| crystal | space group | system | method | remark | result |
|---|---|---|---|---|---|
| perovskite CaTiO3 with 3 Hf for Ti in 8 formula units | - | one quasi-random cell, stress-free | r2SCAN+rVV10 | not checked against measurements | energy relative to 0.625 perovskite CaTiO3 + 0.375 perovskite CaHfO3 65.9 meV per formula unit |
| the reaction CH2C(O)CHC(CH)O* + O* → CH2C(O)CHC(C)O* + OH* on Rh(211) | - | - | harmonic transition-state theory on optB88-vdW//rev-vdW-DF2 | the same calculation in rev-vdW-DF2 missed its lab check on barriers | log10 of the forward rate constant in s⁻¹ (200 °C, per site at unit coverages) -1.3; log10 of the forward rate constant in s⁻¹ (300 °C, per site at unit coverages) 1.2; log10 of the forward rate constant in s⁻¹ (400 °C, per site at unit coverages) 3.0; log10 of the backward rate constant in s⁻¹ (300 °C, per site at unit coverages) -2.0 |
| Ge(111):Br | - | reaction H(g) + Br* → HBr(g) (abstraction by a radical) at a surface Ge atom, in-plane supercell area 1.25 nm² | HSE06-D3(BJ)//r2SCAN+rVV10 with a CCSD(T) cluster correction | not checked against measurements | adsorption energy before reaction (negative if bound) -0.01 eV; reaction energy (from the separated reactants to the separated products) -0.72 eV; reaction energy (from the separated reactants to the adsorbed products, before desorption) -1.08 eV; desorption energy of the gaseous product 0.36 eV |
| polar orthorhombic (Pca21) HfO2 with Be on 9.38% of the cation sites and compensating vacancies on 4.69% of the O sites | - | stress-free, one quasi-random Hf29Be3O61 cell, single domain, axis 1 the long one and 3 along the polarization as counted from fluorite | PBEsol | not checked against measurements; the polar phase is strongly distorted; a more distorted form of the stress-free polar phase is lower | piezoelectric constant e33 -0.75 C/m²; piezoelectric constant e31 -0.69 C/m²; piezoelectric constant e32 -0.84 C/m²; piezoelectric constant e15 -0.01 C/m²; piezoelectric constant e24 0.59 C/m² |
| gas-phase reaction Cu(hfac)(SMe2) → Cu(hfac) + Me2S | - | hfac: hexafluoroacetylacetonato | PBE0-D3(BJ) | - | Cu-S distance to the leaving ligand in the reactant 2.129 Å; total Wiberg-Mayer bond order to the leaving ligand 0.43; relaxed force constant of the bond that breaks 144 N/m; Bader charge on the leaving ligand in the reactant 0.15 e; electronic dissociation energy to unrelaxed fragments 168 kJ/mol |
| tetragonal HfO2 in P42/nmc with Si at 6.25% of the cation sites and uncompensated O vacancies at 1.56% of the O sites | - | fully relaxed, single Hf30Si2O63 SQS | LDA | not checked against measurements; the tetragonal cell is distorted, and is tetragonal only on average | shortest edge of the pseudocubic cell 4.984 Å; middle edge of the pseudocubic cell 4.994 Å; longest edge of the pseudocubic cell 5.113 Å |
| the reaction MoCp2Cl* → MoCp2* + Cl* on Mo(110) | - | - | r2SCAN+rVV10//rev-vdW-DF2 | this method puts whole depositions too far uphill | reaction energy (each species adsorbed separately) -0.31 eV |
| NH2/MoSi2(10-11) (hexagonal phase, Si termination) | - | - | optB88-vdW//rev-vdW-DF2 | the same calculation in rev-vdW-DF2 missed its lab check | formation energy (against NH3(g) and H2(g)) -1.27 eV |
| cubic Si | Fd-3m | Cl_i at the 30° Shockley partial, Burgers vector 1/6⟨112⟩, line along ⟨110⟩, glide plane (111), core structure: glide set, with its core atoms paired along the line, one defect per 15.4 Å of line | HSE06 on r2SCAN geometries | the same calculation in r2SCAN missed its lab check | binding energy to the dislocation (positive if they attract, Fermi level at mid-gap, charge -1 at the core and +1 in the bulk) 2.01 eV; binding energy to the dislocation (positive if they attract, charge +1) 1.67 eV |
| gas-phase reaction Ta(NEt2)5 → TaH(NEt2)4 + EtN=CHMe | - | - | PBE0-D3(BJ) | not checked against measurements | activation enthalpy at 298 K (one step) 157.0 kJ/mol; activation entropy at 298 K and 1 bar (one step) 3 J/(mol K) |
| third transition state in the aqueous cleavage of the Si-O bond of Si(OH)2-O in the ring Si(OH)2O(SiH2O)4 (a cluster model of SiO2) by H3PO4 | - | 3 further explicit waters, etchant at 1 mol/L, associative path; at this point: Si-O breaks | ωB97M-V/SMD//B3LYP-D4 | - | Si-O Wiberg bond order (bond to the leaving group) 0.21; intrinsic atomic orbital charge on the central Si 1.90 e; intrinsic atomic orbital charge on the leaving O -0.86 e |
| clean W(110) surface | - | reaction HfCp(OMe)3 → C8H13HfO3* + H* (by C-H scission; HfCp(OMe)3 = (cyclopentadienyl)trimethoxohafnium) at a full inhibitor layer of (dimethylamino)trimethylsilane (bound by SiMe3(NMe2) → SiC5H14N* + ½ H2; 2.0 per nm²), less one molecule per cell,, in-plane cell area 1.48 nm² | r2SCAN+rVV10 | - | reacting C-H distance at the transition state 1.34 Å; reacting H-W distance at the transition state 1.89 Å; reacting C-W distance at the transition state 2.30 Å |
| SiMeCl3 adsorbed on amorphous Al2O3 with 7.2 OH per nm² | - | adsorbed as the whole molecule, 0.90 per square nanometre | rev-vdW-DF2//r2SCAN+rVV10 | not checked against measurements; one small patch, and a learned potential made the glass; the surface is metastable, as it has a lower form; at best metastable, as a reacted form is lower in r2SCAN+rVV10; a bond of the surface opens | adsorption energy (negative if bound) -0.62 eV |
| gaseous SnMe2(OMe)⁻ | - | singlet, anion of: methoxodimethyltin | ωB97X-D3(BJ) | - | Sn-C distance (center to ligand) 2.230 Å; Sn-O distance 2.085 Å; C-Sn-C angle 93 degrees; C-Sn-O angle 96 degrees |
| gaseous SiMe | - | - | PBE0-D3(BJ) | - | Si-C distance (centre to ligand) 1.888 Å; intrinsic atomic orbital charge on the central Si 0.27 e; Bader charge on the central Si 0.73 e |
| hexagonal Co | P63/mmc | germanium on the cobalt site at the prism-plane a-type edge dislocation, b = 1/3⟨11-20⟩, line direction [0001], slip plane (1-100), one defect per 8.2 Å of dislocation line | RPBE | the same calculation in r2SCAN missed its lab check in other metals | binding energy to the dislocation (positive if they attract) 0.33 eV |